First-principles data

ZnSiN2 (zinc silicon nitride) (R-3m, #166), +0.8% (0001) biaxial strain
functional: PBEsol on HSE06 bands with spin–orbit coupling
300 K electron mobility averaged over x, y and z: 143.6 cm²/Vs
mean mobility of electrons parallel to the strained plane at T = 300 K: 141.4 cm²/Vs
electron mobility perpendicular to the strained plane at 300 K: 148.1 cm²/Vs

antifluorite sodium telluride, -3% [001] uniaxial strain
functional: PBEsol on HSE06 bands with spin–orbit coupling
300 K electron mobility averaged over x, y and z: 133.9 cm²/Vs
electron mobility parallel to the applied stress at 300 K: 132.9 cm²/Vs
average electron mobility perpendicular to the stress at 300 K: 134.4 cm²/Vs